Computed values

Cr₂MoNbC₂ [P4mm, #99]
functional: MACE-MPA-0 (machine-learned potential)
remark: without LO-TO splitting
highest zone-center phonon frequency: 633 cm⁻¹